DFT results

## tetragonal Ag₂MgSiTe₄ in I-4, temperature: 300
Boltzmann equation in PET-MAD, on a structure that the potential relaxed and DFT didn't results
mean lattice thermal conductivity at 300 K by the Boltzmann equation in a learned potential: 1.36 W/(m K)
lattice thermal conductivity in its best direction at 300 K by the Boltzmann equation in a learned potential: 1.42 W/(m K)
lattice thermal conductivity in its worst direction at 300 K by the Boltzmann equation in a learned potential: 1.33 W/(m K)
ratio of the best direction's lattice thermal conductivity to the worst's at 300 K by the Boltzmann equation in a learned potential: 1.07
mean lattice thermal conductivity with one isotope of each element at 300 K by the Boltzmann equation in a learned potential: 1.38 W/(m K)
mean width of the phonons, as a share of their frequency, at 300 K by the Boltzmann equation in a learned potential: 2.98 %

## orthorhombic LuBiTiO$_{5}$ in #62, temperature: 300
Boltzmann equation in PET-MAD, on a structure that the potential relaxed and DFT didn't results
mean lattice thermal conductivity at 300 K by the Boltzmann equation in a learned potential: 1.83 W/(m K)
lattice thermal conductivity in its best direction at 300 K by the Boltzmann equation in a learned potential: 2.85 W/(m K)
lattice thermal conductivity in its worst direction at 300 K by the Boltzmann equation in a learned potential: 1.31 W/(m K)
ratio of the best direction's lattice thermal conductivity to the worst's at 300 K by the Boltzmann equation in a learned potential: 2.17
mean lattice thermal conductivity with one isotope of each element at 300 K by the Boltzmann equation in a learned potential: 1.83 W/(m K)
mean width of the phonons, as a share of their frequency, at 300 K by the Boltzmann equation in a learned potential: 6.59 %

## trigonal ZnGa$_{3}$ON$_{3}$ in #156, temperature: 300, grain: 20
Boltzmann equation in PET-MAD, on a structure that the potential relaxed and DFT didn't results
mean lattice thermal conductivity at 300 K by the Boltzmann equation in a learned potential: 75.14 W/(m K)
lattice thermal conductivity in its best direction at 300 K by the Boltzmann equation in a learned potential: 86.51 W/(m K)
lattice thermal conductivity in its worst direction at 300 K by the Boltzmann equation in a learned potential: 52.41 W/(m K)
ratio of the best direction's lattice thermal conductivity to the worst's at 300 K by the Boltzmann equation in a learned potential: 1.65
mean lattice thermal conductivity with one isotope of each element at 300 K by the Boltzmann equation in a learned potential: 82.03 W/(m K)
mean width of the phonons, as a share of their frequency, at 300 K by the Boltzmann equation in a learned potential: 0.50 %

## BiRh3S6 in P-31c, temperature: 300
Boltzmann equation in PET-MAD, on a structure that the potential relaxed and DFT didn't results
mean lattice thermal conductivity at 300 K by the Boltzmann equation in a learned potential: 5.38 W/(m K)
lattice thermal conductivity in its best direction at 300 K by the Boltzmann equation in a learned potential: 7.21 W/(m K)
lattice thermal conductivity in its worst direction at 300 K by the Boltzmann equation in a learned potential: 1.72 W/(m K)
ratio of the best direction's lattice thermal conductivity to the worst's at 300 K by the Boltzmann equation in a learned potential: 4.19
mean lattice thermal conductivity with one isotope of each element at 300 K by the Boltzmann equation in a learned potential: 5.39 W/(m K)
mean width of the phonons, as a share of their frequency, at 300 K by the Boltzmann equation in a learned potential: 1.26 %

## tetragonal Ta$_{2}$Ru$_{4}$CdSn in #141, temperature: 300
Boltzmann equation in PET-MAD, on a structure that the potential relaxed and DFT didn't results
remark: without scattering by electrons
mean lattice thermal conductivity at 300 K by the Boltzmann equation in a learned potential: 14.48 W/(m K)
lattice thermal conductivity in its best direction at 300 K by the Boltzmann equation in a learned potential: 14.62 W/(m K)
lattice thermal conductivity in its worst direction at 300 K by the Boltzmann equation in a learned potential: 14.21 W/(m K)
ratio of the best direction's lattice thermal conductivity to the worst's at 300 K by the Boltzmann equation in a learned potential: 1.03
mean lattice thermal conductivity with one isotope of each element at 300 K by the Boltzmann equation in a learned potential: 15.78 W/(m K)
lattice thermal conductivity along a at 300 K by the Boltzmann equation in a learned potential: 14.62 W/(m K)

## CuPt2BS4 in P42/mcm, temperature: 300
Boltzmann equation in PET-MAD, on a structure that the potential relaxed and DFT didn't results
mean lattice thermal conductivity at 300 K by the Boltzmann equation in a learned potential: 17.40 W/(m K)
lattice thermal conductivity in its best direction at 300 K by the Boltzmann equation in a learned potential: 19.89 W/(m K)
lattice thermal conductivity in its worst direction at 300 K by the Boltzmann equation in a learned potential: 12.41 W/(m K)
ratio of the best direction's lattice thermal conductivity to the worst's at 300 K by the Boltzmann equation in a learned potential: 1.60
mean lattice thermal conductivity with one isotope of each element at 300 K by the Boltzmann equation in a learned potential: 17.71 W/(m K)
mean width of the phonons, as a share of their frequency, at 300 K by the Boltzmann equation in a learned potential: 1.21 %

## triclinic InGaTe$_{3}$Se$_{2}$ in #1, temperature: 300
Boltzmann equation in PET-MAD, on a structure that the potential relaxed and DFT didn't results
mean lattice thermal conductivity at 300 K by the Boltzmann equation in a learned potential: 2.04 W/(m K)
lattice thermal conductivity in its best direction at 300 K by the Boltzmann equation in a learned potential: 2.66 W/(m K)
lattice thermal conductivity in its worst direction at 300 K by the Boltzmann equation in a learned potential: 1.60 W/(m K)
ratio of the best direction's lattice thermal conductivity to the worst's at 300 K by the Boltzmann equation in a learned potential: 1.67
mean lattice thermal conductivity with one isotope of each element at 300 K by the Boltzmann equation in a learned potential: 2.06 W/(m K)
mean width of the phonons, as a share of their frequency, at 300 K by the Boltzmann equation in a learned potential: 1.68 %

## rhombohedral BaMg$_{2}$V$_{2}$O$_{8}$ in #148, temperature: 300
Boltzmann equation in PET-MAD, on a structure that the potential relaxed and DFT didn't results
mean lattice thermal conductivity at 300 K by the Boltzmann equation in a learned potential: 3.32 W/(m K)
lattice thermal conductivity in its best direction at 300 K by the Boltzmann equation in a learned potential: 4.02 W/(m K)
lattice thermal conductivity in its worst direction at 300 K by the Boltzmann equation in a learned potential: 1.92 W/(m K)
ratio of the best direction's lattice thermal conductivity to the worst's at 300 K by the Boltzmann equation in a learned potential: 2.09
mean lattice thermal conductivity with one isotope of each element at 300 K by the Boltzmann equation in a learned potential: 3.34 W/(m K)
mean width of the phonons, as a share of their frequency, at 300 K by the Boltzmann equation in a learned potential: 2.25 %

## orthorhombic Ba2SiO4 in Pnma, temperature: 300
Boltzmann equation in PET-MAD, on a structure that the potential relaxed and DFT didn't results
mean lattice thermal conductivity at 300 K by the Boltzmann equation in a learned potential: 0.90 W/(m K)
lattice thermal conductivity in its best direction at 300 K by the Boltzmann equation in a learned potential: 1.09 W/(m K)
lattice thermal conductivity in its worst direction at 300 K by the Boltzmann equation in a learned potential: 0.63 W/(m K)
ratio of the best direction's lattice thermal conductivity to the worst's at 300 K by the Boltzmann equation in a learned potential: 1.73
mean lattice thermal conductivity with one isotope of each element at 300 K by the Boltzmann equation in a learned potential: 0.90 W/(m K)
mean width of the phonons, as a share of their frequency, at 300 K by the Boltzmann equation in a learned potential: 5.98 %

## NaCuO2 in C2/m, temperature: 300
Boltzmann equation in PET-MAD, on a structure that the potential relaxed and DFT didn't results
mean lattice thermal conductivity at 300 K by the Boltzmann equation in a learned potential: 16.83 W/(m K)
lattice thermal conductivity in its best direction at 300 K by the Boltzmann equation in a learned potential: 35.06 W/(m K)
lattice thermal conductivity in its worst direction at 300 K by the Boltzmann equation in a learned potential: 5.72 W/(m K)
ratio of the best direction's lattice thermal conductivity to the worst's at 300 K by the Boltzmann equation in a learned potential: 6.13
mean lattice thermal conductivity with one isotope of each element at 300 K by the Boltzmann equation in a learned potential: 16.96 W/(m K)
mean width of the phonons, as a share of their frequency, at 300 K by the Boltzmann equation in a learned potential: 2.06 %

## LiCu2VS4 in P-42m, temperature: 300
Boltzmann equation in PET-MAD, on a structure that the potential relaxed and DFT didn't results
mean lattice thermal conductivity at 300 K by the Boltzmann equation in a learned potential: 7.94 W/(m K)
lattice thermal conductivity in its best direction at 300 K by the Boltzmann equation in a learned potential: 10.19 W/(m K)
lattice thermal conductivity in its worst direction at 300 K by the Boltzmann equation in a learned potential: 3.45 W/(m K)
ratio of the best direction's lattice thermal conductivity to the worst's at 300 K by the Boltzmann equation in a learned potential: 2.95
mean lattice thermal conductivity with one isotope of each element at 300 K by the Boltzmann equation in a learned potential: 8.01 W/(m K)
mean width of the phonons, as a share of their frequency, at 300 K by the Boltzmann equation in a learned potential: 1.98 %

## CsNaCaI4 in Pnma, temperature: 300
Boltzmann equation in PET-MAD, on a structure that the potential relaxed and DFT didn't results
mean lattice thermal conductivity at 300 K by the Boltzmann equation in a learned potential: 0.37 W/(m K)
lattice thermal conductivity in its best direction at 300 K by the Boltzmann equation in a learned potential: 0.61 W/(m K)
lattice thermal conductivity in its worst direction at 300 K by the Boltzmann equation in a learned potential: 0.22 W/(m K)
ratio of the best direction's lattice thermal conductivity to the worst's at 300 K by the Boltzmann equation in a learned potential: 2.71
mean lattice thermal conductivity with one isotope of each element at 300 K by the Boltzmann equation in a learned potential: 0.37 W/(m K)
mean width of the phonons, as a share of their frequency, at 300 K by the Boltzmann equation in a learned potential: 5.60 %